[r²SCAN] Ho₂Mo₂C₃ [C2/m]: critical temperature T_c (Coulomb pseudopotential μ* = 0.10, 4f moments excluded) = 2.5 K, critical temperature T_c (Coulomb pseudopotential μ* = 0.16, 4f moments excluded) = 0.62 K
[r²SCAN] PrMg3 [Fm-3m]: critical temperature T_c (Coulomb pseudopotential μ* = 0.10, 4f moments excluded) = 0.00 K, critical temperature T_c (Coulomb pseudopotential μ* = 0.16, 4f moments excluded) = 0.00 K